compound	case	theory	remark	¹¹⁵In quadrupolar coupling constant C_Q [MHz]
a-InGaZnO<sub>4</sub> cooled at a rate of 3 × 10¹² K/s	In atom (bonded to 6 O; 2.94 Å from the defect) at interstitial H (charge -1; as H on metal; nearest metals Zn at 1.5 Å, Ga at 2.5 Å, Ga at 2.7 Å, In at 2.9 Å and Ga at 3.0 Å)	LAK on r2SCAN geometries	such values missed their lab check, which had only other elements; a learned potential made the glass; usually not the lowest form at this charge; includes a lasting rearrangement of the glass	218